DFT results

| compound | symmetry | system | experimental value | functional | remark | result |
|---|---|---|---|---|---|---|
| hafnium zirconium oxide (HfZrO$_4$) | Cmmm, orthorhombic | Co$_{\mathrm{Hf}}$ defect | - | r²SCAN with HSE06 band edges | less sure for a partly filled d or f shell; a charge may not be stable; the host's gap may be too narrow; this method missed its lab check | E(+1/+2) - E$_{VBM}$ 0.66 eV; E$_{CBM}$ - E(+1/+2) 4.63 eV; E(0/+1) - E$_{VBM}$ 0.75 eV; E$_{CBM}$ - E(0/+1) 4.55 eV |
| aluminum nitride (AlN) | - | Li$_{\mathrm{Al}}$ defect, total magnetic moment 2 μB for q = 0 and 1 μB for q = -1 | - | DFT-HSE06 | - | E(−1/0) - E$_{VBM}$ 1.09 eV; E$_{CBM}$ - E(−1/0) 4.50 eV |
| rutile GeO$_2$ | P4$_2$/mnm, tetragonal | Cr$_{\mathrm{Ge}}$ defect, total magnetic moment 1 μB for q = +1 and 2 μB for q = 0 | - | DFT-r2SCAN | one charge would lose its carrier to a band; this method missed its lab check | E(0/+1) - E$_{VBM}$ -0.01 eV; E$_{CBM}$ - E(0/+1) 2.51 eV |
| 4H-SiC | P6$_3$mc, hexagonal | (Si$_{\mathrm{C}}$–v$_{\mathrm{C}}$) defect complex, hexagonal and quasi-cubic C sites, net spin 1 μB at charge +1 and 0 μB at charge 0, metastable configuration at charge +1 | - | DFT-r2SCAN | this method missed its lab check | E(0/+1) - E$_{VBM}$ 0.98 eV; E$_{CBM}$ - E(0/+1) 1.63 eV |
| baddeleyite-type HfO$_2$ | - | (Ba$_{\mathrm{Hf}}$–v$_{\mathrm{O}}$) defect complex, on O bonded to 3 Hf at 2.08 Å on average, magnetization 0 μB per cell at charge +2 and 1 μB per cell at charge +1 | - | HISS | one charge is never the lowest (negative U); this method missed its lab check | E(+1/+2) - E$_{VBM}$ 1.70 eV; E$_{CBM}$ - E(+1/+2) 4.87 eV |
| Si | - | Ir$_{\mathrm{Si}}$ defect, total magnetic moment 1 μB for q = 0 and 0 μB for q = -1 | Si (Fd-3m): defect level below the conduction band = 0.24 eV (for Ir, acceptor, substitutional, DLTS) | DFT-r2SCAN | one charge would lose its carrier to a band; this method missed its lab check | E(−1/0) - E$_{VBM}$ 0.78 eV; E$_{CBM}$ - E(−1/0) 0.00 eV |
| rutile TiO$_2$ | P4$_2$/mnm, tetragonal | Zn$_{\mathrm{Ti}}$ defect, total magnetic moment 1 μB for q = -1 and 0 μB for q = -2 | - | DD-r²SCAN | one charge is never the lowest (negative U); depends on the cell's size; the host itself traps this carrier about as well | E(−2/−1) - E$_{VBM}$ 0.39 eV; E$_{CBM}$ - E(−2/−1) 3.09 eV |
| quartz (SiO$_2$) | P3$_2$21, trigonal | (F$_{\mathrm{O}}$–Sn$_{\mathrm{Si}}$) defect complex, total spin moment of 0 μB in the +1 charge state and 1 μB in the 0 charge state, with a metastable structure in the +1 charge state | - | DFT-r2SCAN | it has rearranged away from the named sites; this method missed its lab check | E(0/+1) - E$_{VBM}$ 2.87 eV; E$_{CBM}$ - E(0/+1) 3.74 eV |